Calculations on V_O near the a-HfO2/a-In2O3 interface (6.5 Å deep in a-In2O3, measured from interface 1) with TASK (remark: one site in one model; a metastable level in HSE06; the glass itself may hold the carrier; the same calculation in HSE06 missed its lab check) yield a transition level above valence band of amorphous In2O3 (+1/0) of 1.76 eV.